Within DFT (PBE), Li2TeO3 (space group Cc) (+0.5% biaxial strain in the (100) plane) is found to have a CBM effective mass of 0.92 m_e.
Within r2SCAN+D3(BJ), RuO4 (space group C2/c) (at 6 GPa) is found to have a CBM effective mass of 3.04 m_e.
Ca2SnGeF8 (space group P4mm) (constrained to the Sr2SnGeF8 lattice) was studied in MS2, where its CBM effective mass equals 0.81 m_e.
Within r2SCAN meta-GGA, CdZnSSe (space group P3m1) ((11-20) in-plane biaxial strain of +3%) is found to have a CBM effective mass of 0.13 m_e.
AlCdInO4 (space group R3m) was studied in DFT (PBE), where its CBM effective mass equals 0.21 m_e.
SbI3 (space group P6_3) (uniaxially strained by -2.4% along [11-20]) was studied in r2SCAN+D3(BJ), where its CBM effective mass equals 0.48 m_e.
Within r2SCAN meta-GGA, AlNbO4 (space group P-4m2) (remark: doubtful) is found to have a CBM effective mass of 0.76 m_e.
TaNbO5 (space group I4mm) (at 4 GPa) was studied in DFT (PBE), where its CBM effective mass equals 0.40 m_e.
InAlO3 (space group Cm) was studied in r2SCAN meta-GGA, where its CBM effective mass equals 0.29 m_e.
A sheet of Sb2SeTe2 was studied in PW91, where its CBM effective mass equals 0.10 m_e.
YScAlN3 (space group P3m1) was studied in DFT (PBEsol) (remark: doubtful: the gap is so narrow that the bands may be inverted), where its CBM effective mass equals 0.27 m_e.
Within r2SCAN meta-GGA, PbCd5S2Se4 (space group Cm) (uniaxially strained by -1.5% along [010]) is found to have a CBM effective mass of 0.22 m_e.